First-principles data

Compound & System & Functional & Remark & Binding energy against the free atom (positive if bound) [eV] \\
\hline
single Fe adatom on clean tetragonal W$_{2}$N(001) (β-Mo$_{2}$N structure) & reacted surface configurations included & DFT (PBEsol) & the same calculation in r2SCAN+rVV10 missed its lab check; it reacts with the surface, and a lower structure may well be missing; the surface is metastable, as it has a lower form & 5.70 \\
a single Sb adatom on 4H-SiC(0001), with one H on each top Si atom & unreacted with the surface & r2SCAN+rVV10 & this method missed its lab check; rests on an intact structure that is metastable against reacting with the surface & 0.14 \\
lone Re adatom on W-terminated WC(0001) with nothing else adsorbed & not reacted with the substrate & RPBE & the same calculation in r2SCAN+rVV10 missed its lab check & 5.61 \\
lone Zn adatom on pristine Si(100) (asymmetric dimers, p(2×2) periodicity) & not reacted with the substrate & DFT (PBEsol) & the same calculation in r2SCAN+rVV10 missed its lab check & 1.39 \\
single Co adatom on the bare wurtzite ZnO(10$\bar{1}$0) surface & not reacted with the substrate & r2SCAN+rVV10 & this method missed its lab check & 2.48 \\
single Ag adatom on bare rutile TiO2(110) & not reacted with the substrate & DFT (PBEsol) & the same calculation in r2SCAN+rVV10 missed its lab check; depends on the slab's thickness & 0.94 \\
one Pd atom adsorbed on O-covered TiN(111) (1 ML O at the positions of the next N plane) & not reacted with the substrate & RPBE & the same calculation in r2SCAN+rVV10 missed its lab check; an idealized termination & 0.85 \\